Zn₆Pd₃La₂ (space group P31m), neutral Zn interstitial (Znᵢ), calculated in a cell of 33 atoms | PBEsol | density of states within about 0.4 eV of the Fermi level: 0.467 states/eV per atom
NiPtFe₄ (space group P2/m) | mBEEF | density of states within about 0.4 eV of the Fermi level: 0.687 states/eV per atom | spin polarisation near the Fermi level: -57.03 % | largest spin moment on one atom: 2.881 μB
CuScGe (space group P6̄2m) | WC | density of states within about 0.4 eV of the Fermi level: 0.233 states/eV per atom
Al₂Ta₅TiC₄ (space group P3m1) | r²SCAN+rVV10 | density of states within about 0.4 eV of the Fermi level: 0.269 states/eV per atom
In₂Ag₃Au₃ (space group Pmmm) | optB88-vdW | density of states within about 0.4 eV of the Fermi level: 0.285 states/eV per atom
PdTe2 (space group Pnma), Br substituting for Te (site 2 of 2), 1 in 16 | PBEsol | density of states within about 0.4 eV of the Fermi level: 0.487 states/eV per atom
Zn₅Pd₄Zr (space group P4/mmm) | TM | density of states within about 0.4 eV of the Fermi level: 0.435 states/eV per atom
ordered NbSe₀.₇₅S₁.₂₅ (space group Cm) | optB88-vdW | density of states within about 0.4 eV of the Fermi level: 0.547 states/eV per atom
InAgSe₂ (space group R3̄m) | LAK | density of states within about 0.4 eV of the Fermi level: 0.211 states/eV per atom
V3SiC (space group Cmcm), P substituting for C, 1 in 6 | PBEsol | density of states within about 0.4 eV of the Fermi level: 0.667 states/eV per atom
Rb2LiVBr6 (space group P-3m1), neutral Li interstitial, 30-atom cell | LDA | density of states within about 0.4 eV of the Fermi level: 0.378 states/eV per atom | spin polarisation near the Fermi level: 100 % | net spin moment of the cell: 7 μB | largest spin moment on one atom: 2.333 μB
Ir₃Ca₂Si (space group R3̄m) | r²SCAN+SOC | density of states within about 0.4 eV of the Fermi level: 0.646 states/eV per atom
Sr2CuO3 (space group Immm), Sb substituting for Cu, 1 in 5 | BEEF-vdW (remark: doubtful: the average over energy may be far from the value at the Fermi level itself, and can even change the other way) | density of states within about 0.4 eV of the Fermi level: 0.149 states/eV per atom
Y2RuIr3Si4 (space group C222), Al substituting for Si (site 2 of 3), 1 in 12 | HSE06 | density of states within about 0.4 eV of the Fermi level: 0.389 states/eV per atom
Al₂RhZr (space group P4/mmm) | LDA | density of states within about 0.4 eV of the Fermi level: 0.575 states/eV per atom
CoCu2Al4 (space group R-3m), neutral Co vacancy, 28-atom cell | r2SCAN | density of states within about 0.4 eV of the Fermi level: 0.376 states/eV per atom | spin polarisation near the Fermi level: -22.62 % | net spin moment of the cell: 3.321 μB | largest spin moment on one atom: 1.172 μB